First-principles data

According to HISS, the Fr$_{2}$AgAuCl$_{6}$(100) surface (space group I4/mmm, no. 139) (3.6 Å film) has a computed smallest direct gap of 3.211 eV.

According to PET-OMat-S (machine-learned potential), TiV$_{2}$Ir (space group F$\bar{4}$3m, no. 216) has a bulk modulus of 202 GPa.

According to DFT-r2SCAN, Zr$_{3}$Se$_{4}$ (space group C2/m, no. 12) has a formation energy of -1.5 eV/atom.

According to r2SCAN+D3(BJ), the TiVRuSn(110) surface (space group F$\bar{4}$3m, no. 216) (11.1 Å film) has a density of states within about 0.2 eV of the Fermi level of 0.355 states/eV per atom, a spin polarisation near the Fermi level of 81.69 % and a largest spin moment on one atom of 2.611 μB.

At the DFT-r2SCAN level, CuAlSSe (space group Cc, no. 9) shows a hole mass (harmonic mean over directions) of 0.604 m_e.

At the r2SCAN+SOC level, the Ta$_{2}$V$_{2}$C$_{3}$(001) surface (space group C2/m, no. 12) (10.0 Å film) shows a density of states within about 0.2 eV of the Fermi level of 0.491 states/eV per atom.

At the DFT-HSE06 level, In$_{6}$P$_{2}$As$_{3}$Sb (space group Pmm2, no. 25) shows a computed band gap of 0.2 eV.

According to DFT-PBEsol, the point defect Cd$_{In}$ in InGaZnO$_{4}$ (space group R3m, no. 160) (1 in 4) has a computed widest gap near the Fermi level of 1.212 eV and a computed gap between filled and empty levels of 0.000 eV. In experiments on undoped InGaZnO4 (phase not stated), the band gap is 3.4 eV.

At the r2SCAN+SOC level, the (110) surface of Ru2IrSi3 (space group P4/mmm) (10.4 Å film) shows a density of states within about 0.2 eV of the Fermi level of 0.284 states/eV per atom.

According to HSE12, the (110) surface of Sr3Al2Ge4 (space group C2/m) (3.9 Å film) has an ionization energy of 3.1 eV.

According to DFT-HSE06, the point defect Ge$_{Ni}$ in delta-Al$_{3}$Ni$_{2}$ (1 in 12) (remark: doubtful: it includes the strain energy of another functional's geometry) has a substitution energy of 1.9 eV.

According to DFT-HSE06, Hf$_{2}$CrIr (space group P4/mmm, no. 123) has a bulk modulus of 163 GPa.